Computed values

Calculations on Br3PbRb (space group Pnma, No. 62) with GGA-PBE yield a formation enthalpy of -1.29 eV atom⁻¹.
With r2SCAN+rVV10, we obtain for BLiO2 (space group P2/c, No. 13) a bulk modulus of 56 GPa.
With r2SCAN+rVV10, we obtain for Au2BrRb3 (space group I4/mmm, No. 139) a D_calc of 5.03 g cm⁻³, a decomposition energy (negative if stable) of 78 meV/atom and an E_coh per atom of 2.69 eV atom⁻¹.
Calculations on Ti3Fe4Al (space group I4/mmm) with r2SCAN meta-GGA yield a formation enthalpy of -0.25 eV atom⁻¹.